## Na2PbCdCl6 (space group R3), +1.5% uniaxial strain along [1-100], other dimensions held
r2SCAN results
static relative permittivity: 10.3

## CB4Cl6O (space group R3m, rhombohedral)
LDA results
lowest optical-branch frequency at the BZ center (negative for an imaginary mode): 35.35 cm^-1

## MgScAlO4 (space group R3m, rhombohedral)
MACE-MPA-0 (machine-learned potential) results
formation energy: -3.24 eV/atom

## Au6ZnCu2 (space group P-1, triclinic)
LDA results
remark: doubtful: it includes the strain energy of another functional's geometry
mixing enthalpy with respect to C2/m Au2Cu and C2/m Au2Zn: -20.60 meV per atom